Within r2SCAN meta-GGA, tetragonal ordered MnCo2Si0.5Ge0.5 (P4/mmm, #123) (under biaxial strain of +1% in the (001) plane) is found to have a density of states within about 0.2 eV of the Fermi energy of 0.296 states/eV per atom, a spin polarization near E_F of 89.45 %, a highest spin magnetic moment among all atomic sites of 3.299 Bohr magnetons, a strain energy of 1.967 meV/atom and a mean in-plane stress σ_∥ (positive = tensile) of 2.979 GPa. Within GGA-PBEsol, Ba4PtNi (C2/m) (on the lattice of Ba4PtPd) is found to have a density of states within about 0.2 eV of the Fermi energy of 0.503 states/eV per atom. tetragonal cadmium copper zinc selenide (CdCuZn2Se4) (I-42m, #121) (same cell size and shape as MgCuZn2Se4) was studied in r2SCAN meta-GGA, where its density of states within about 0.2 eV of the Fermi energy equals 0.579 states/eV per atom. Within r2SCAN meta-GGA, FeCo2Pt4Ni (P2/m) is found to have a density of states within about 0.2 eV of the Fermi energy of 0.760 states/eV per atom, a spin polarization near E_F of -61.81 % and a highest spin magnetic moment among all atomic sites of 3.251 Bohr magnetons. NbRhAu (I4mm) was studied in HSE06 hybrid DFT, where its density of states within about 0.2 eV of the Fermi energy equals 0.456 states/eV per atom and its average Fermi velocity equals 4.685 10⁵ m/s. Within GGA-PBEsol, tetragonal vanadium cobalt palladium nitride (VCo2PdN) (P4/mmm, #123) is found to have a density of states within about 0.2 eV of the Fermi energy of 1.145 states/eV per atom, a spin polarization near E_F of -26.99 % and a highest spin magnetic moment among all atomic sites of 0.951 Bohr magnetons. Within GGA-PBEsol, C15 ZrCr2 (under biaxial strain of +3% in the (111) plane) is found to have a density of states within about 0.2 eV of the Fermi energy of 0.692 states/eV per atom, a strain energy of 18.43 meV/atom and a mean in-plane stress σ_∥ (positive = tensile) of 6.780 GPa. orthorhombic Ni-Au-Sn compound NiAuSn8 (C222, #21) was studied in GGA-PBEsol, where its density of states within about 0.2 eV of the Fermi energy equals 0.395 states/eV per atom. tetragonal Hf-Au compound Hf3Au5 (P4/mmm, #123) was studied in r2SCAN meta-GGA, where its density of states within about 0.2 eV of the Fermi energy equals 0.481 states/eV per atom. Within HSE06 hybrid DFT, rhombohedral Fe-Co-Ni compound Fe5Co2Ni (R3m, #160) is found to have a density of states within about 0.2 eV of the Fermi energy of 0.270 states/eV per atom, a spin polarization near E_F of -16.17 % and a highest spin magnetic moment among all atomic sites of 3.265 Bohr magnetons. Ba4Co2AuZn (P-6m2) (on the lattice of Ba4Rh2AuZn) was studied in r2SCAN+rVV10 (remark: doubtful: the cell isn't fully relaxed), where its density of states within about 0.2 eV of the Fermi energy equals 1.017 states/eV per atom, its spin polarization near E_F equals -39.97 % and its highest spin magnetic moment among all atomic sites equals 1.865 Bohr magnetons. Cr5Re2 (I4/mmm) was studied in r2SCAN meta-GGA, where its density of states within about 0.2 eV of the Fermi energy equals 0.868 states/eV per atom. Within HSE06 hybrid DFT, orthorhombic titanium tantalum nickel silicide (TiTa2NiSi4) (Pmm2, #25) (under an applied pressure of 3 GPa) is found to have a density of states within about 0.2 eV of the Fermi energy of 0.452 states/eV per atom. tetragonal TiSiP (P4/nmm, #129) was studied in GGA-PBEsol, where its density of states within about 0.2 eV of the Fermi energy equals 0.353 states/eV per atom. tetragonal Ir-Pt-Ni compound Ir2PtNi (P4/mmm, #123) was studied in HSE06 hybrid DFT, where its density of states within about 0.2 eV of the Fermi energy equals 0.921 states/eV per atom and its average Fermi velocity equals 4.698 10⁵ m/s. Within r2SCAN meta-GGA, rhombohedral ordered Sn0.5Ge0.25Si0.25 (R-3m, #166) is found to have a density of states within about 0.2 eV of the Fermi energy of 0.119 states/eV per atom. Within r2SCAN meta-GGA, monoclinic platinum nickel boride (Pt2Ni3B2) (C2/m, #12) (under an applied pressure of 1.5 GPa) is found to have a density of states within about 0.2 eV of the Fermi energy of 0.450 states/eV per atom. Within r2SCAN-L, tetragonal Ru-Al compound Ru2Al3 (I4/mmm, #139) (uniaxially strained by +1.5% along [100]) (remark: doubtful: the average over energy may be far from the value at the Fermi level itself, and can even change the other way) is found to have a density of states within about 0.2 eV of the Fermi energy of 0.249 states/eV per atom. monoclinic Zr4AsSe5 (C2/m, #12) (under biaxial strain of +2.4% in the (001) plane) was studied in DFT-LDA, where its density of states within about 0.2 eV of the Fermi energy equals 0.443 states/eV per atom. Rb2NbCl6 (Fm-3m) (on the lattice of Rb2NbBr6) was studied in rSCAN, where its density of states within about 0.2 eV of the Fermi energy equals 1.423 states/eV per atom. tetragonal palladium telluride (Pd8Te) (I4/mmm, #139) (uniaxially strained by +2.25% along [110], zero transverse strain) was studied in GGA-PBEsol, where its density of states within about 0.2 eV of the Fermi energy equals 1.065 states/eV per atom, its strain energy equals 4.760 meV/atom and its uniaxial stress (tension positive) equals 4.411 GPa. cubic ordered Hf0.5Ti0.5Br3 (Fm-3m, #225) was studied in WC (remark: not the ground state), where its density of states within about 0.2 eV of the Fermi energy equals 0.606 states/eV per atom, its spin polarization near E_F equals 97.37 % and its highest spin magnetic moment among all atomic sites equals 1.400 Bohr magnetons. Measurements on FePd3 (Cu3Au (L1_2) type, ordered, Pm-3m) at ambient pressure find an ordered moment of 3 μB (for Fe, extrapolated to 0 K, neutron diffraction and magnetization). L12 FePd3 (Pm-3m, #221) (under an applied pressure of 7.5 GPa) was studied in r2SCAN-L, where its density of states within about 0.2 eV of the Fermi energy equals 0.772 states/eV per atom, its spin polarization near E_F equals -54.62 % and its highest spin magnetic moment among all atomic sites equals 3.291 Bohr magnetons. rhombohedral Nb-Ru-Zn compound Nb3Ru4Zn (R-3m, #166) was studied in r2SCAN meta-GGA, where its density of states within about 0.2 eV of the Fermi energy equals 0.503 states/eV per atom, its Hill shear modulus equals 98.48 GPa, its Hill-averaged Young's modulus equals 260.4 GPa, its stiffness matrix element C11 equals 376.3 GPa, its stiffness matrix element C12 equals 172.0 GPa and its stiffness matrix element C13 equals 179.1 GPa.